{"compound": "MoCs₂OF₅", "space_group": "I4mm, no. 107", "method": "BEEF-vdW", "formation enthalpy [eV per atom]": -2.8}
{"compound": "ZrGe₂O₆", "space_group": "Cm, no. 8", "method": "r²SCAN", "formation enthalpy [eV per atom]": -2.4}
{"compound": "AlAuTe₂", "space_group": "I-42d, no. 122", "method": "GGA-PBEsol", "formation enthalpy [eV per atom]": -0.2}
{"compound": "GaIn₃Sc₄O₁₂", "space_group": "P-1, no. 2", "method": "GGA-PBEsol", "formation enthalpy [eV per atom]": -2.6}
{"compound": "SnZn₂SiAsP₃", "space_group": "P1, no. 1", "method": "GGA-PBEsol", "formation enthalpy [eV per atom]": -0.2}
{"compound": "GaAlLi₂I₈", "space_group": "C2, no. 5", "method": "GGA-PBEsol", "remark": "doubtful: it relaxed to a cell whose proportions differ from the given one's by over 8%", "formation enthalpy [eV per atom]": -1.0}
{"compound": "Al₃CuAgLa", "space_group": "P-6m2, no. 187", "method": "SCAN+rVV10", "remark": "doubtful: it includes the strain energy of another functional's geometry", "formation enthalpy [eV per atom]": -0.5}
{"compound": "Zn2LaCu", "space_group": "F-43m", "method": "r²SCAN", "formation enthalpy [eV per atom]": -0.2}
{"compound": "AlGaInSb₃", "space_group": "Cm, no. 8", "method": "SCAN", "remark": "doubtful: it includes the strain energy of another functional's geometry", "formation enthalpy [eV per atom]": -0.2}
{"compound": "Cd₄SnSe₅", "space_group": "I-4, no. 82", "method": "MACE-MPA-0 (machine-learned potential)", "formation enthalpy [eV per atom]": -0.5}
{"compound": "Al₅PtMg", "space_group": "P4/mmm, no. 123", "method": "GGA-PBEsol", "formation enthalpy [eV per atom]": -0.3}
{"compound": "P2S3", "space_group": "P21/c", "experimental value": "P2S3 (phase not stated): formation enthalpy -19.2 kcal/mol, or -0.167 eV/atom (298 K)", "method": "PET-OMAD-S+D3(BJ) (machine-learned potential)", "remark": "doubtful: it relaxed to a cell whose proportions differ from the given one's by over 8%", "formation enthalpy [eV per atom]": -0.3}